- TiPtO4 (space group I41md): vdW-DF-C09 harmonic mean of the directional hole effective masses 1.364 mₑ